Simulation summary

[HSE06] Sb incorporated in place of trivalent C (bonded to three Si) near the interface between SiO₂ and basal-plane 4H-SiC, 1.0 Å into the 4H-SiC from interface 2, the C face, (000-1), of 4H-SiC against SiO2 (remark: one site in one model; its depth differs with its charge; this method missed its lab check): one third of the trace of the 121Sb hyperfine tensor A, atom with the most spin, charge state +1 = -34.0 MHz